[r2SCAN+rVV10] antimony selenide iodide(102) surface in Pnma: surface energy = 0.25 J/m2
[r2SCAN+rVV10] Sr2Bi2O2Se3 in C2/m, (20-1) surface: surface energy = 0.42 J/m2
[r2SCAN+rVV10] Ta8Ir(11-20) surface in R-3: surface energy = 3.29 J/m2
[r²SCAN] YAl3Ge3(10-11) surface in R-3: surface energy = 0.84 J/m2
[r²SCAN] ErMgTl(10-10) surface in P-62m: surface energy = 1.19 J/m2
[r2SCAN+rVV10] Ag2GeTe3 in Cmc21, (001) surface (remark: may be polar): surface energy = 0.41 J/m2
[r2SCAN+rVV10] stannite Cu2HgSiTe4(101) surface: surface energy = 0.49 J/m2
[r²SCAN] Mo3Al4Si2(001) surface in C2: surface energy = 1.98 J/m2